compound & space group & case & method & result \\
\hline
MgAl3O & Pm-3m & - & LDA & lowest zone-centre optic mode frequency (negative when imaginary) -286.7 cm^-1 \\
β1-Ni3Si & - & - & MACE-MPA-0 (machine-learned potential) & lowest zone-centre optic mode frequency (negative when imaginary) 166.5 cm^-1 \\
Sr2Ir2AlSi & P4mm & -4.5% biaxial strain in the (001) plane & HSE12 & lowest zone-centre optic mode frequency (negative when imaginary) 93.86 cm^-1 \\
NbWSiC3 & P3m1 & +1.6% biaxial strain in the (10-10) plane, other dimensions held & r2SCAN & lowest zone-centre optic mode frequency (negative when imaginary) 91.75 cm^-1 \\
ZrGa2-type TiAl2 & - & +6.75% shear strain between [100] and [001] & MACE-MPA-0 (machine-learned potential) & lowest zone-centre optic mode frequency (negative when imaginary) 192.6 cm^-1 \\
SrLaZn2Sb2 & P-3m1 & - & PBEsol & lowest zone-centre optic mode frequency (negative when imaginary) 77.45 cm^-1; ρ_ab (phonon-limited, 300 K) 60.47 uOhm cm; c-axis resistivity due to electron-phonon scattering at room temperature 57.63 uOhm cm; electron-phonon coupling constant λ 0.492; mean free path of electrons at room temperature 4.027 nm \\
BaCaLa2Ir & P4/mmm & - & PBEsol & lowest zone-centre optic mode frequency (negative when imaginary) 41.03 cm^-1 \\
Au3In & Pmmn & - & r2SCAN & lowest zone-centre optic mode frequency (negative when imaginary) 40.46 cm^-1 \\
LaCN2Cl & P2_1/m & - & r2SCAN & lowest zone-centre optic mode frequency (negative when imaginary) 75.28 cm^-1; mean clamped-ion dielectric constant 4.411; polarization-averaged long-wavelength refractive index 2.100 \\
BSe & Fmm2 & - & PBEsol+D3(BJ) & lowest zone-centre optic mode frequency (negative when imaginary) 115.5 cm^-1 \\
MgTlSbCl6 & P312 & - & HSE06 & lowest zone-centre optic mode frequency (negative when imaginary) 19.93 cm^-1 \\
NiAlGe & F-43m & +2.4% uniaxial strain along [110] & r2SCAN & lowest zone-centre optic mode frequency (negative when imaginary) 198.0 cm^-1 \\
Zn2SnSiAs4 & I-42m & +1.6% biaxial strain in the (001) plane & HSE06 & lowest zone-centre optic mode frequency (negative when imaginary) 72.80 cm^-1 \\
Na2InGaSe4 & I-42m & - & LDA & lowest zone-centre optic mode frequency (negative when imaginary) 47.51 cm^-1 \\
Ca2PtGaO6 & R-3 & at 16 GPa & HSE06 & lowest zone-centre optic mode frequency (negative when imaginary) 79.97 cm^-1 \\
Rb2PbSb2 & Ibam & - & r2SCAN & lowest zone-centre optic mode frequency (negative when imaginary) 33.68 cm^-1 \\
WMo3SSe7 & P3m1 & at 1.5 GPa & rVV10 & lowest zone-centre optic mode frequency (negative when imaginary) 19.26 cm^-1 \\
BiSI & P3m1 & - & HSE06+D3 & lowest zone-centre optic mode frequency (negative when imaginary) 61.63 cm^-1 \\
Au2ZnSiTe4 & I-42m & - & PBEsol & lowest zone-centre optic mode frequency (negative when imaginary) 23.52 cm^-1 \\
Pb2Ge3C & Cm & on the lattice of Sn2Ge3C & r2SCAN & lowest zone-centre optic mode frequency (negative when imaginary) 33.57 cm^-1 \\
Ba3Zr2PbO9 & P-3m1 & - & PBEsol & lowest zone-centre optic mode frequency (negative when imaginary) 30.26 cm^-1; mean clamped-ion dielectric constant 5.090; polarization-averaged long-wavelength refractive index 2.256; optical birefringence (extraordinary minus ordinary) -0.003 \\
HfMoSn2S8 & C2/m & - & PBEsol & lowest zone-centre optic mode frequency (negative when imaginary) -67.77 cm^-1 \\
Zr2Sn & I4/mmm & - & r2SCAN & lowest zone-centre optic mode frequency (negative when imaginary) 153.4 cm^-1 \\
Ca2AuCu & Fm-3m & - & AM05 & lowest zone-centre optic mode frequency (negative when imaginary) 55.87 cm^-1 \\
TaAgPtZn & I-4m2 & on the lattice of TaRhPtZn & PET-OMat-S (machine-learned potential) & lowest zone-centre optic mode frequency (negative when imaginary) 115.4 cm^-1 \\
Zn4TeSe3 & Pm-3m & - & PBEsol & lowest zone-centre optic mode frequency (negative when imaginary) 55.35 cm^-1 \\
BaLa2Ru & R3m & - & HSE06 & lowest zone-centre optic mode frequency (negative when imaginary) 13.26 cm^-1 \\
A15 Fe & Pm-3n & +2.4% biaxial strain in the (001) plane & MEAM (force field) & lowest zone-centre optic mode frequency (negative when imaginary) 119.5 cm^-1 \\
Sr2HgO3 & R-3m & - & MACE-MPA-0 (machine-learned potential) & lowest zone-centre optic mode frequency (negative when imaginary) 69.96 cm^-1 \\
Sr3Ca3SiS8 & R-3m & - & SevenNet-0 (machine-learned potential) & lowest zone-centre optic mode frequency (negative when imaginary) 68.88 cm^-1 \\
NbS2 & R-3m & - & LDA & lowest zone-centre optic mode frequency (negative when imaginary) 229.8 cm^-1 \\
MgLa3O & Pm-3m & - & r2SCAN & lowest zone-centre optic mode frequency (negative when imaginary) 75.54 cm^-1 \\